{"compound": "AlSbO4", "space_group": "Cmcm", "method": "HSE06", "remark": "doubtful: two programs disagree under PBEsol", "formation energy [eV atom⁻¹]": -1.92}
{"compound": "BaGeAs2O8", "space_group": "C2/m", "method": "vdW-DF2", "formation energy [eV atom⁻¹]": -1.82}